First-principles data

Q: What does r²SCAN on HSE06 geometries give for the complex formed by an O self-interstitial and Ge on the Zr site in m-zirconium(IV) oxide (charge +1, spin 1/2, about C1 symmetry, nucleus: Zr with 8 O at 2.07 to 2.83 Å, 2.21 Å from the atom with the most spin) (remark: the isotropic part lacks core polarization; in a test radical the isotropic part was over 25% off the all-electron value)?
A: The axial ⁹¹Zr hyperfine coupling b (A∥ = a + 2b) is -1.27 MHz.

Task: estimate the r²SCAN on HSE06 geometries result for the complex formed by Ga on the Hf site and F on the O site in hafnium zirconate (space group #7) (polar orthorhombic phase, Hf and Zr in alternate (001) planes, charge +1, spin 1/2, on the O site with 2 Hf and 1 Zr at a mean 2.11 Å, about C1 symmetry, nucleus: Zr with 7 O at 2.02 to 2.37 Å, 2.37 Å from the atom with the most spin) (remark: a lower, rearranged state exists; the isotropic part lacks core polarization; in a test radical the isotropic part was over 25% off the all-electron value).
Answer: axial ⁹¹Zr hyperfine coupling b (A∥ = a + 2b) 0.40 MHz